Calculated properties

p(2×1)-O/Mo(110) (0.5 ML, threefold hollow), C atom (bonded to 2 H, C and Zn, and to Mo of the surface) of intact adsorbed ZnEt2, at a coverage of 0.89/nm²; RPBE ΔSCF on r2SCAN+rVV10 geometries (remark: its lab check passed, but had no case like this; at best metastable, as a reacted form is lower); binding energy Eb of the carbon 1s level with respect to the Fermi energy after calibration to one experimental line 283.37 eV
amorphous HfO2 with a surface OH density of 6.7 nm⁻², C atom (bonded to 3 H and Al; C-Al 1.99 Å) of intact adsorbed AlMe3, at a coverage of 0.84/nm²; r2SCAN ΔSCF on r2SCAN+rVV10 geometries (remark: its lab check passed, but had no case like this; one small patch, and a learned potential made the glass; a bond of the surface opens); carbon 1s ionisation energy referred to the adsorbate-free surface's vacuum level after calibration against a single measured line 287.97 eV